DFT results

Crystal, Space group, Case, Method, Remark, Result
rhombohedral KNa2BiBr6, R3, "neutral interstitial K, 30-atom cell", SCAN+rVV10, -, net spin magnetization integrated over the cell 0.985 μ_B; maximum site-projected spin moment 0.407 μ_B
tetragonal Sc3RuPt2, P4/mmm, "neutral Ru-on-Pt antisite, 24-atom cell, from the pure elements", PBEsol, doubtful, defect formation enthalpy ΔHf 1.13 eV
Ca6ZnAl, C2/m, "neutral Al vacancy, 32-atom cell, from the pure elements", PBEsol, doubtful, defect formation enthalpy ΔHf 0.92 eV
orthorhombic PbCd3SeTe3, Pmm2, "neutral Pb vacancy defect, 32-atom cell, from the pure elements", PBEsol, -, defect formation enthalpy ΔHf 1.43 eV
orthorhombic Mg2ZnS2Se, Cmc21, -, r2SCAN+D3(BJ)-ATM+SOC, doubtful: it includes the strain energy of another functional's geometry, formation energy -1.40 eV/atom
tetragonal TiVN, P4/nmm, -, SCAN+rVV10, -, average DOS within approximately ±0.4 eV of the Fermi level 0.459 states/eV per atom
orthorhombic Rh2O3 (rhodium(III) oxide), Pbcn, "(100)-oriented surface, 7.2 Å film", rev-vdW-DF2, doubtful: it includes the strain energy of another functional's geometry, surface energy σ 1.76 J m⁻²
SnSi4C2Ge3, Imm2, "(100) surface, 3.5 Å film", PBEsol, -, CBM depth below vacuum 4.08 eV
orthorhombic GaAlB2As4, Amm2, "Pb at the Ga position, 1 in 4", PET-OMat-S+D3(BJ) (machine-learned potential), -, substitution energy E_sub 2.20 eV
orthorhombic Ga5N2P2As, Imm2, -, r2SCAN+SOC, -, electron effective mass m* 0.11 mₑ
rhombohedral PdNi2Sn4, R-3m, "neutral Sn vacancy defect (10-fold site), 28-atom cell, from the pure elements", PET-OMAD-S (machine-learned potential), -, defect formation enthalpy ΔHf 1.65 eV
LaSc2In3, P4/mmm, "Ta substituting for Sc, 1 in 8", PET-OMat-S (machine-learned potential), -, substitution energy E_sub 2.20 eV